At the GGA-PBEsol level, In2PAs (I-42d) (remark: without LO-TO splitting) shows a highest phonon wavenumber at q = 0 (without LO–TO splitting) of 319 1/cm. According to GGA-PBEsol, the (001) surface of neighborite (MgNaF<sub>3</sub>) (film 8.0 angstroms in thickness) has an ionization potential of 7.97 eV. According to MACE-MPA-0 (machine-learned potential), Al<sub>2</sub>InP<sub>3</sub>(100) surface (Cmc2<sub>1</sub>) (film 17.9 angstroms in thickness) has an E<sub>surf</sub> of 0.73 J m-2. According to GGA-PBE, Zr<sub>2</sub>HfN<sub>3</sub>(110) surface (I4/mmm) (film 9.2 angstroms in thickness) has a work function of 2.18 eV. At the HSE level, beta-Ag<sub>2</sub>Te(001) surface (film 3.8 angstroms in thickness) shows a computed minimum direct band gap of 0.484 eV. According to PBE+D3(BJ), a sheet of Y2Bi2Se3Te3 (Cm) (1 layer) (remark: doubtful) has a CBM depth below vacuum of 3.71 eV. At the r²SCAN level, B20 NiSi(001) surface (P2<sub>1</sub>3) (film 6.7 angstroms in thickness) shows an E<sub>surf</sub> of 0.95 J m-2. At the r²SCAN level, PdCoGe<sub>2</sub>(100) surface (Pmn2<sub>1</sub>) (film 8.5 angstroms in thickness) shows a work function of 4.57 eV. At the rVV10 level, Ge<sub>2</sub>Ga<sub>2</sub>Te<sub>5</sub> (P-3m1) shows a heat of formation of -0.12 eV atom⁻¹. At the HSE06@PBE level, the (100) surface of SnGeO4 (Pmn21) (7.7 Å film) shows a computed E<sub>g</sub> of 1.92 eV. At the r²SCAN level, a Cu<sub>Zn</sub> center in ZnCd<sub>3</sub>S<sub>2</sub>Te<sub>2</sub> (Cmm2) (on 1 of 4 sublattice sites) shows an a of 8.543 angstrom, a unit-cell edge length b of 8.662 angstrom, a c-axis lattice parameter of 6.082 angstrom, an average bond length at the dopant site (4 nearest neighbors) of 2.460 angstrom and a change in average atomic volume of -0.807 %. According to WC, wolframite-type TaScO<sub>4</sub>(010) surface (P2/c) (film 11.3 angstroms in thickness) has an ionization potential of 6.76 eV. According to HSE, C40 WSi<sub>2</sub>(11-20) surface (film 10.0 angstroms in thickness) has a work function of 4.67 eV. In experiments on WSi2 (I4/mmm), the work function is 4.62 eV. At the GGA-PBEsol level, GaVC2 (P63mc) shows an atomic volume of 12.2 Å^3/atom. According to r2SCAN+rVV10, a sheet of Sn<sub>4</sub>HfS<sub>10</sub> (C2/m) (layer count 2) (remark: doubtful: the k-mesh, or the interpolation on it, may be too coarse) has an effective mass of electrons of 0.78 m_0. At the GGA-PBEsol level, Ni<sub>3</sub>ZnO<sub>4</sub> (Pm-3m) (remark: not the ground state) shows a DOS near E<sub>F</sub> (about ±0.4 eV) of 0.682 states/eV per atom, a spin polarization near E<sub>F</sub> of -22.76 %, a maximum local spin moment of 0.924 μB, a ΔH<sub>mix</sub> relative to NiO (Fm-3m) and ZnO (Fm-3m) of 14.68 meV atom⁻¹ and a highest phonon frequency at q = 0 for the cell used in the calculation of 468.6 1/cm. According to PBE0@PBE, cubic CsO<sub>4</sub>Cl(110) surface (F-43m) (film 8.6 angstroms in thickness) (remark: doubtful: the cell's symmetry or starting geometry may have kept it from a lower structure) has a CBM depth below vacuum of 1.06 eV. At the Stillinger-Weber (force field) level, HgCdS<sub>2</sub> (P-4m2) shows an atomic volume of 25.0 Å^3/atom. According to GGA-PBE, a B<sub>C</sub> center in dolomite-type CdMgC<sub>2</sub>O<sub>6</sub> (R-3) (on 1 of 8 sublattice sites) has an a of 4.848 angstrom, a c-axis lattice parameter of 15.91 angstrom, an average bond length at the dopant site (3 nearest neighbors) of 1.372 angstrom and a change in average atomic volume of 0.438 %. According to vdW-DF-cx, Sn<sub>5</sub>S<sub>7</sub>Se<sub>3</sub> (Cm) has an effective mass of electrons of 0.32 m_0. According to SCAN, B3 BeS(110) surface (film 20.7 angstroms in thickness) (remark: doubtful: it includes the strain energy of another functional's geometry) has an E<sub>surf</sub> of 0.74 J m-2. According to GGA-PBEsol, TlNa<sub>4</sub>Cl<sub>4</sub>Br (R-3m) has a bulk elastic modulus of 24 GPa. At the GGA-PBE level, the (110) surface of L10 NiFe (P4/mmm) (7.1 Å film) shows a DOS near E<sub>F</sub> (about ±0.2 eV) of 1.086 states/eV per atom and a maximum local spin moment of 2.977 μB. At the PW91 level, a V<sub>F</sub><sup>0</sup> center (site 4 of 5) in CaSr<sub>3</sub>HF<sub>7</sub> (Amm2) (vs. pure elements, 24 atoms/cell) (remark: doubtful: it includes the strain energy of another functional's geometry) shows a formation enthalpy of 6.45 eV.